DFT results

[SCAN0] Ge4I5Br3 (Cm, No. 8) (remark: doubtful: it includes the strain energy of another functional's geometry): energy of mixing from GeI2 and GeBr2 in the P-3m1 structure = 3.460 meV/atom
[SCAN0] Ge4I3Br5 (Cm) (remark: doubtful: it includes the strain energy of another functional's geometry): energy of mixing from GeI2 and GeBr2 in the P-3m1 structure = -1.702 meV/atom